rearranged form of bare monoclinic HfO2(001), then modified (O replaced by 2 F: 0.9 per nm²), recoil ejection of HfF from the surface, kick along the outward normal to the group HfF as a whole with ligands that it shared with its neighbours, which has 6 Hf-O and 1 F-Hf bonds to the surface and whose Hf lies 1.42 Å below the highest atom, 1.06 nm² cell at 0 K, one trajectory after a recoil of 23.85 eV, the departing fragment being the kicked atoms with any ligands that hung on them, less any that have broken away / r2SCAN molecular dynamics / total on-site magnetic moment of the departing fragment's atoms at 10.56 fs: 0.00 Bohr magnetons / total on-site magnetic moment of the departing fragment's atoms at 22.54 fs: 0.00 Bohr magnetons / total on-site magnetic moment of the departing fragment's atoms at 35.19 fs: 0.00 Bohr magnetons / total on-site magnetic moment of the departing fragment's atoms at 48.82 fs: 0.00 Bohr magnetons / total on-site magnetic moment of the departing fragment's atoms at 64.29 fs: 0.00 Bohr magnetons / total on-site magnetic moment of the departing fragment's atoms at 80.13 fs: 0.00 Bohr magnetons
gaseous SMe, name: methanethiyl radical / ωB97M-V//ωB97X-D3(BJ) / energy of the rearranged cation relative to the cation at the neutral geometry: -1.39 eV
SiH2CH3 adsorbed on Si-terminated NiSi2(111) precovered with 5.2 CH2CHCH2 per nm², 1.15 nm² cell / RPBE//rev-vdW-DF2 (remark: the same calculation in rev-vdW-DF2 missed its lab check on clean surfaces; the surface itself rearranges; the layer has a lower arrangement that the search missed; the search may have missed a lower arrangement of the layer) / reaction energy to form it from the gases CH4, SiH4 and H2: 1.46 eV / change in adsorbate binding energy from the clean surface (positive = weakened, negative = strengthened): 1.39 eV
single arsenic vacancy near the interface of fully strained Al0.25Ga0.75As on (001)-oriented GaAs, 6.4 Å inside the GaAs layer from interface no. 1, 4-fold Ga coordination / r2SCAN (remark: one site in one model; one charge is only metastable; the same calculation in HSE06 missed its lab check) / (+3/+2) charge transition level above the VBM of GaAs: -0.16 eV / (+3/+1) charge transition level above the VBM of GaAs: -0.28 eV / (+2/+1) charge transition level above the VBM of GaAs: -0.40 eV
a 6-layer stack of MoS2 in AbA BcB CaC BcB AbA BcB stacking, sites lettered from the bottom, anions in capitals / LDA (remark: not checked against measurements) / interlayer spacing between layers 1 and 2 from the bottom (nearest atomic planes): 2.889 angstrom / interlayer spacing between layers 2 and 3 from the bottom (nearest atomic planes): 2.894 angstrom / interlayer spacing between layers 3 and 4 from the bottom (nearest atomic planes): 2.895 angstrom / interlayer spacing between layers 4 and 5 from the bottom (nearest atomic planes): 2.896 angstrom / interlayer spacing between layers 5 and 6 from the bottom (nearest atomic planes): 2.892 angstrom
wurtzite GaN with Be on 8.33% of the cation sites and Ge on 8.33% of the cation sites, stress-free, one quasi-random Ga40Be4Ge4N48 cell, uniform polarization reversal through the layered hexagonal structure / LDA (remark: the same calculation in r2SCAN+rVV10 missed its lab check; real films switch at far lower fields) / intrinsic coercive field for forward switching, from the steepest slope of the energy path: 36.3 MV/cm / E_c,int from the path's maximum slope, backward direction: 36.1 MV/cm
hafnium zirconate (HfZrO4) (No. 7), W atom occupying a Hf lattice site adjacent to a Sc atom occupying a Hf lattice site, polar orthorhombic phase, Hf and Zr in alternate (001) planes, charge 0, spin 1/2, about C1 symmetry, nucleus: Zr with 7 O at 2.03 to 2.25 Å, 3.47 Å from the atom with the most spin / PBEsol on HSE06 geometries / Voronoi spin population of the atom: 0.006 electrons
gaseous Co(acac)(C2H4)⁻, doublet, anion of: (acetylacetonato)(ethylene)cobalt / ωB97X-D3(BJ) / smallest cobalt–oxygen internuclear separation (central atom to ligand): 2.031 angstrom / largest Co–O separation between centre and ligand: 2.037 angstrom / smallest cobalt–carbon internuclear separation (central atom to ligand): 1.924 angstrom / largest Co–C separation between centre and ligand: 1.941 angstrom / smallest C2H4-Co-O angle: 133 degrees / largest C2H4-Co-O angle: 138 degrees